With PBE+D3(BJ), we obtain for K2AgAs (Cmcm) (remark: doubtful: it includes the strain energy of another functional's geometry) a ΔE_f of -0.38 eV/atom.

Calculations on SnGeS2Se2 (Pm) with PET-MAD-S 1.6 (machine-learned potential) (remark: doubtful: it includes the strain energy of another functional's geometry) yield a ΔE_f of -0.30 eV/atom.

Calculations on SrLi2GeS4 (#121) with PET-OMAD-S (machine-learned potential) yield a ΔE_f of -1.29 eV/atom.

With DFT (LDA), we obtain for ordered Ge0.1Si0.9 (#8) a ΔE_f of 0.00 eV/atom.

With DFT-PBEsol, we obtain for ordered NaO3I0.5Br0.5 (#4) (remark: doubtful) a ΔE_f of -0.88 eV/atom.

Calculations on Al2Nb3Ti3C4 (#164) with DFT-PBEsol (remark: doubtful: it includes the strain energy of another functional's geometry) yield a ΔE_f of -0.74 eV/atom.

With DFT-PBE, we obtain for a sheet of 3R-MoS2 (R3m) (1 layer) (remark: doubtful: it includes the strain energy of another functional's geometry) a ΔE_f of -0.90 eV/atom.

With DFT-PBE, we obtain for LaB2O4Cl (#2) (remark: doubtful: it includes the strain energy of another functional's geometry) a ΔE_f of -2.73 eV/atom.

Calculations on NbMnP2 (#164) with DFT-PBE yield a ΔE_f of -0.75 eV/atom.

Calculations on ordered NiS0.5Se0.5 (#187) with DFT-PBE yield a ΔE_f of -0.24 eV/atom.

With DFT-PBE, we obtain for orthorhombic ZnGeN2 (Pna21) a ΔE_f of -0.18 eV/atom.

With AM05, we obtain for MgC2 (#139) (remark: doubtful: it includes the strain energy of another functional's geometry) a ΔE_f of 0.53 eV/atom. In the lab, MgC2 (P42/mnm) shows a formation enthalpy of 87.864 kJ/mol (298 K).